First-principles data

PET-OMat-S (machine-learned potential) run on V-W-Mo compound V2WMo2 in R-3m, no. 166 finished: C44 = 90.30 GPa, VRH Poisson's ratio = 0.357, longitudinal sound velocity v_l (polycrystalline) = 5.580 km/s, transverse acoustic velocity v_T in polycrystalline form = 2.634 km/s, elastic-constant Debye temperature T_D = 358.9 K
MACE-MPA-0 (machine-learned potential) run on titanium gallium carbide Ti5Ga2C3 in R-3m, no. 166 finished: C44 = 108.5 GPa, VRH Poisson's ratio = 0.221, longitudinal sound velocity v_l (polycrystalline) = 7.532 km/s, transverse acoustic velocity v_T in polycrystalline form = 4.510 km/s, elastic-constant Debye temperature T_D = 632.0 K
SevenNet-l3i5 (machine-learned potential) run on copper zinc gallium telluride Cu2ZnGaTe4 in I-4, no. 82 finished: C44 = 25.50 GPa, VRH Poisson's ratio = 0.333, longitudinal sound velocity v_l (polycrystalline) = 3.427 km/s, transverse acoustic velocity v_T in polycrystalline form = 1.716 km/s, elastic-constant Debye temperature T_D = 188.9 K
MACE-MPA-0 (machine-learned potential) run on zirconium cobalt nickel silicide Zr3Co2NiSi3 in P3m1, no. 156 finished: C44 = 31.76 GPa, VRH Poisson's ratio = 0.381, longitudinal sound velocity v_l (polycrystalline) = 5.532 km/s, transverse acoustic velocity v_T in polycrystalline form = 2.425 km/s, elastic-constant Debye temperature T_D = 318.5 K
PET-OMat-S (machine-learned potential) run on strontium calcium nickel oxide SrCaNi2O4 in I4/mmm, no. 139 finished: C44 = 44.24 GPa, VRH Poisson's ratio = 0.227, longitudinal sound velocity v_l (polycrystalline) = 6.124 km/s, transverse acoustic velocity v_T in polycrystalline form = 3.640 km/s, elastic-constant Debye temperature T_D = 512.6 K
PET-OMat-S+D3(BJ) (machine-learned potential) run on Cs2SCl2Br4 in I4/mmm, no. 139 finished: C44 = 8.34 GPa, VRH Poisson's ratio = 0.264, longitudinal sound velocity v_l (polycrystalline) = 2.371 km/s, transverse acoustic velocity v_T in polycrystalline form = 1.342 km/s, elastic-constant Debye temperature T_D = 139.0 K
PET-OMAD-S (machine-learned potential) run on cesium cadmium scandium chloride Cs4CdSc2Cl12 in R-3m, no. 166 finished: C44 = 7.70 GPa, VRH Poisson's ratio = 0.270, longitudinal sound velocity v_l (polycrystalline) = 2.943 km/s, transverse acoustic velocity v_T in polycrystalline form = 1.653 km/s, elastic-constant Debye temperature T_D = 178.5 K
PET-OMAD-S (machine-learned potential) run on Mo-Ir-Rh-Al compound Mo4IrRhAl6 in P-3m1, no. 164 finished: C44 = 110.7 GPa, VRH Poisson's ratio = 0.238, longitudinal sound velocity v_l (polycrystalline) = 6.709 km/s, transverse acoustic velocity v_T in polycrystalline form = 3.936 km/s, elastic-constant Debye temperature T_D = 534.8 K
rigid-ion Morse (force field) run on Mg3Al2O6 in R3m finished: C44 = 34.81 GPa, VRH Poisson's ratio = 0.415, longitudinal sound velocity v_l (polycrystalline) = 8.153 km/s, transverse acoustic velocity v_T in polycrystalline form = 3.111 km/s, elastic-constant Debye temperature T_D = 480.1 K
PET-OMAD-S (machine-learned potential) run on Sn2Pb4S3Te3 in P3m1, no. 156 finished: C44 = 43.18 GPa, VRH Poisson's ratio = 0.295, longitudinal sound velocity v_l (polycrystalline) = 3.219 km/s, transverse acoustic velocity v_T in polycrystalline form = 1.736 km/s, elastic-constant Debye temperature T_D = 188.5 K
SevenNet-l3i5 (machine-learned potential) run on Sc-Ti-Mn compound ScTi2Mn3 in P4/mmm, no. 123 finished: C44 = 3.41 GPa, VRH Poisson's ratio = 0.435
MACE-MPA-0 (machine-learned potential) run on Zr-Co-Zn compound ZrCoZn5 in P4/mmm, no. 123 finished: C44 = 65.73 GPa, VRH Poisson's ratio = 0.297, longitudinal sound velocity v_l (polycrystalline) = 4.738 km/s, transverse acoustic velocity v_T in polycrystalline form = 2.545 km/s, elastic-constant Debye temperature T_D = 333.7 K
MACE-MPA-0+D3(BJ) (machine-learned potential) run on magnesium gallium tin oxide MgGa2SnO6 in P-3m1, no. 164 finished: C44 = 17.92 GPa, VRH Poisson's ratio = 0.240
PET-OMAD-S (machine-learned potential) run on Cd4HgS2Te3 in R3m, no. 160 finished: C44 = 11.23 GPa, VRH Poisson's ratio = 0.364, longitudinal sound velocity v_l (polycrystalline) = 3.257 km/s, transverse acoustic velocity v_T in polycrystalline form = 1.508 km/s, elastic-constant Debye temperature T_D = 162.2 K
PET-OMat-S (machine-learned potential) run on UAsSe in P4/nmm, no. 129 finished: C44 = 49.85 GPa, VRH Poisson's ratio = 0.248, longitudinal sound velocity v_l (polycrystalline) = 3.772 km/s, transverse acoustic velocity v_T in polycrystalline form = 2.183 km/s, elastic-constant Debye temperature T_D = 257.2 K
MACE-MPA-0 (machine-learned potential) run on silver germanide Ag5Ge in R32, no. 155 finished: C44 = 18.15 GPa, VRH Poisson's ratio = 0.381, longitudinal sound velocity v_l (polycrystalline) = 3.231 km/s, transverse acoustic velocity v_T in polycrystalline form = 1.419 km/s, elastic-constant Debye temperature T_D = 181.9 K
optPBE-vdW run on Sc-Zn compound Sc3Zn in Pm-3m, no. 221 finished: C44 = 39.13 GPa, VRH Poisson's ratio = 0.262, longitudinal sound velocity v_l (polycrystalline) = 5.165 km/s, transverse acoustic velocity v_T in polycrystalline form = 2.933 km/s, elastic-constant Debye temperature T_D = 350.6 K
PET-OMat-S (machine-learned potential) run on Pb5S2Se2Te in R3m, no. 160 finished: C44 = 36.53 GPa, VRH Poisson's ratio = 0.282, longitudinal sound velocity v_l (polycrystalline) = 3.135 km/s, transverse acoustic velocity v_T in polycrystalline form = 1.727 km/s, elastic-constant Debye temperature T_D = 184.8 K
PET-MAD-S 1.6 (machine-learned potential) run on Rh-Ti-Al compound RhTi4Al5 in P4/mmm, no. 123 finished: C44 = 107.8 GPa, VRH Poisson's ratio = 0.244, longitudinal sound velocity v_l (polycrystalline) = 7.003 km/s, transverse acoustic velocity v_T in polycrystalline form = 4.075 km/s, elastic-constant Debye temperature T_D = 538.8 K
PET-OMat-S (machine-learned potential) run on MgHg5S3Se3 in P3m1, no. 156 finished: C44 = 13.31 GPa, VRH Poisson's ratio = 0.349, longitudinal sound velocity v_l (polycrystalline) = 3.116 km/s, transverse acoustic velocity v_T in polycrystalline form = 1.501 km/s, elastic-constant Debye temperature T_D = 165.0 K
PET-OMat-S (machine-learned potential) run on Sn-Ni-In compound SnNiIn2 in P3m1, no. 156 finished: C44 = 6.51 GPa, VRH Poisson's ratio = 0.465
MACE-MPA-0 (machine-learned potential) run on Nb-Au compound NbAu in P4/mmm, no. 123 finished: C44 = 104.6 GPa, VRH Poisson's ratio = 0.352, longitudinal sound velocity v_l (polycrystalline) = 4.607 km/s, transverse acoustic velocity v_T in polycrystalline form = 2.201 km/s, elastic-constant Debye temperature T_D = 283.2 K
LDA run on SnSSe in P63mc (remark: doubtful: it relaxed to a cell whose proportions differ from the given one's by over 8%) finished: C44 = 20.97 GPa, VRH Poisson's ratio = 0.268
Stillinger-Weber (force field) run on Zn5Cd2S5Se2 in R3m, no. 160 finished: C44 = 32.86 GPa, VRH Poisson's ratio = 0.300, longitudinal sound velocity v_l (polycrystalline) = 5.195 km/s, transverse acoustic velocity v_T in polycrystalline form = 2.774 km/s, elastic-constant Debye temperature T_D = 329.1 K